First-principles data

W adatom on Cu(100) by transition-state theory on PBEsol with r2SCAN+rVV10's prefactor (remark: the same calculation in r2SCAN+rVV10 missed its lab check on barriers; functionals disagree on its spin) -> adatom hop rate per path along the easy diffusion direction at 25 °C 0.011 s⁻¹, adatom hop rate per path along the easy diffusion direction at 100 °C 8.7 s⁻¹, adatom hop rate per path along the easy diffusion direction at 250 °C 17000 s⁻¹, adatom hop rate per path along the easy diffusion direction at 400 °C 1.1e+06 s⁻¹